Calculated properties

| crystal | space group | case | method | result |
|---|---|---|---|---|
| AgZn2AlSe4 | I-4 | - | r2SCAN+rVV10 | binding energy of a hydrogen-like donor 25.2 meV; orbital radius of a hydrogen-like donor 31.6 Å; static permittivity that screens a point charge 9.0 |
| Hf2InN | P63/mmc | interstitial Cl | r2SCAN meta-GGA | binding energy of one added Cl atom -2.75 eV; volume that one added Cl atom takes up 20.5 Å³; change of the cell's net moment with one Cl atom added 0.00 μB |